DFT results

According to r2SCAN+rVV10, Si(OEt)4 adsorbed on bare RuAl(110) (adsorbed without dissociation, 1.00/nm²) (remark: at best metastable, as a reacted form is lower in r2SCAN+rVV10) has a shortest interfacial Si-Ru bond, adsorbate Si to substrate Ru of 2.40 Å, a shortest interfacial O-Ru bond, adsorbate O to substrate Ru of 2.23 Å, a shortest interfacial O-Al bond, adsorbate O to substrate Al of 1.89 Å, a largest Si-O bond length change, adsorbed minus free molecule of 0.284 Å and a largest C-H bond length change, adsorbed minus free molecule of 0.030 Å.
At the r2SCAN+rVV10 level, SiH2(NMe2)2 adsorbed on Ru(0001), with a quarter layer of O in hcp hollows (2×2) (coverage 0.99 per nm², intact) (remark: at best metastable, as a reacted form is lower in r2SCAN+rVV10; a bond of the surface opens) shows a shortest interfacial Si-Ru bond, adsorbate Si to substrate Ru of 2.64 Å, a shortest interfacial N-Ru bond, adsorbate N to substrate Ru of 2.17 Å, a shortest interfacial H-Ru bond, adsorbate H to substrate Ru of 1.69 Å, a shortest interfacial Si-O bond, adsorbate Si to substrate O of 1.65 Å, a largest Si-N bond length change, adsorbed minus free molecule of 0.250 Å and a largest Si-H bond length change, adsorbed minus free molecule of 0.236 Å.